Calculated properties

| Compound | Symmetry | Theory | Result |
|---|---|---|---|
| Nb2Sn4Sb | P4/mbm | r2SCAN meta-GGA | ρ_calc 8.14 g/cm³; E_hull (compound itself excluded from the hull) 367 meV atom⁻¹; cohesive energy Ec 3.85 eV atom⁻¹; density of states at the Fermi level 0.78 per eV per atom |
| 3R-ZrCl2 | - | r2SCAN+rVV10 | ρ_calc 4.19 g/cm³; E_hull (compound itself excluded from the hull) -103 meV atom⁻¹; cohesive energy Ec 4.91 eV atom⁻¹ |
| RaVS3 | P63/mmc | r2SCAN meta-GGA | ρ_calc 5.30 g/cm³; E_hull (compound itself excluded from the hull) 28 meV atom⁻¹; cohesive energy Ec 4.61 eV atom⁻¹; density of states at the Fermi level 0.41 per eV per atom |
| Zr2Rh | P6222 | r2SCAN meta-GGA | ρ_calc 7.97 g/cm³; E_hull (compound itself excluded from the hull) 13 meV atom⁻¹; cohesive energy Ec 6.19 eV atom⁻¹; density of states at the Fermi level 0.98 per eV per atom |